DFT results

TaCo2Al (space group P4/mmm); AM05; density of states within about 0.2 eV of the Fermi level 0.709 states/eV per atom; mean Fermi velocity 3.737 10⁵ m/s